DFT results

TaIr intermetallic in Pmma, (001) slab, Ta termination above 2 Ir
functional: r2SCAN
outward shift δz of outer Ta atoms with respect to mid-slab: -0.25 Å

strontium zinc arsenide (Sr₂Zn₂As₃) in C2/m, (111) slab, Sr termination above Zn
functional: r2SCAN
outward shift δz of outer Sr atoms with respect to mid-slab: -0.32 Å